At the HSE06 on r2SCAN geometries level, an O atom (bonded to 3 In and 1 Ga at 2.01 to 2.35 Å) in amorphous InGaZnO$_4$ cooled from the melt at 3 K/ps (quenched sample no. 5, free of defects) (remark: such values missed their lab check; a learned potential made the glass) shows a quadrupole coupling C_Q of ¹⁷O of -2.32 MHz.